* isolated neutral Fe–Sr diatomic system, lowest state found, positive when the dipole vector (− to +) points toward Sr: scalar-relativistic r²SCAN dipole moment (0.6 Å apart) -1.12 D, dipole moment (0.7 Å apart) -1.37 D, dipole moment (0.8 Å apart) 1.77 D, dipole moment (0.9 Å apart) 0.33 D, dipole moment (1 Å apart) -0.35 D, dipole moment (1.1 Å apart) -0.39 D
* gaseous MnF4, name: manganese tetrafluoride: ωB97M-V without VV10//ωB97X-D3(BJ) dipole moment 0.84 D
* gaseous MoO2(CH2SiH2CH2SiH2Br)Br: ωB97X-D3(BJ) dipole moment 3.34 D
* gaseous Hf(NHSi(NH2)3)(MeCp)2(CH3): ωB97X-D3(BJ) dipole moment 1.43 D
* gaseous Zr(C12H26N2O2)(OiPr)2 (C12H26N2O2 has SMILES CN(CCN(C)CC(C)(C)[O-])CC(C)(C)[O-]), from the crystal with space group P-1, 2 formula units per primitive cell, hypothetical packing copied from the Ti analogue: rev-vdW-DF2 dipole moment 3.67 D, mean Zr-O bond length 2.013 Å, mean Zr-N bond length 2.484 Å
* gaseous Si(CH3)3(NHSiH2OSiH2OSiH2OSi(CH3)3): ωB97X-D3(BJ) dipole moment 1.65 D
* gaseous Mo(PhEt)2, PhEt: ethylbenzene: ωB97X-D3(BJ) dipole moment 0.42 D
* gaseous GeHI3, name: triiodogermane: ωB97M-V without VV10//ωB97X-D3(BJ) dipole moment 0.72 D
* gaseous BH2OCH3: ωB97X-D3(BJ) dipole moment 1.76 D
* an isolated pair of neutral Ru and Xe atoms, lowest electronic state found, positive if the Xe end is positive: scalar-relativistic r²SCAN dipole moment (1.4 Å apart) -0.24 D, dipole moment (1.5 Å apart) -0.36 D, dipole moment (1.6 Å apart) -0.36 D, dipole moment (1.8 Å apart) -0.82 D, dipole moment (2 Å apart) -0.49 D, dipole moment (2.2 Å apart) -0.13 D
* an isolated pair of neutral Na and Tl atoms, lowest electronic state found, positive if the Tl end is positive: scalar-relativistic r²SCAN dipole moment (0.25 Å apart) -3.64 D, dipole moment (0.3 Å apart) -4.60 D, dipole moment (0.35 Å apart) -2.22 D, dipole moment (0.4 Å apart) 1.11 D, dipole moment (0.45 Å apart) -0.93 D, dipole moment (0.5 Å apart) 0.32 D
* gaseous GaC3Cl2H9OSi, the monomer of Ga2(OSiMe3)2Cl4, from the crystal with space group P21/c, 2 formula units per primitive cell, hypothetical packing copied from the Al analogue: rev-vdW-DF2 dipole moment 1.90 D, lowest harmonic wavenumber 21 cm-1
* isolated neutral Ar–Rb diatomic system, lowest state found, positive when the dipole vector (− to +) points toward Rb: scalar-relativistic r²SCAN dipole moment (1.8 Å apart) 0.03 D, dipole moment (2 Å apart) -0.41 D, dipole moment (2.2 Å apart) -0.99 D, dipole moment (2.4 Å apart) -1.46 D, dipole moment (2.6 Å apart) -1.75 D, dipole moment (2.8 Å apart) -1.87 D
* gaseous SiCl2(NH2)2: PBE0-D3(BJ) dipole moment 2.32 D, HOMO energy -8.05 eV, computed HOMO-LUMO gap 7.60 eV, zero-point energy 149.7 kJ/mol, standard entropy at 298 K 354 J/(mol K), harmonic wavenumber of the strongest infrared band 558 cm-1
* an isolated pair of neutral Be and Y atoms, lowest electronic state found, positive if the Y end is positive: scalar-relativistic r²SCAN dipole moment (1.4 Å apart) 4.55 D, dipole moment (1.5 Å apart) 4.09 D, dipole moment (1.6 Å apart) 3.80 D, dipole moment (1.8 Å apart) 4.15 D, dipole moment (2 Å apart) 1.71 D, dipole moment (2.2 Å apart) 2.12 D
* gaseous InH2(OSiMe3), name: dihydrido(trimethylsiloxo)indium: ωB97M-V without VV10//ωB97X-D3(BJ) dipole moment 1.60 D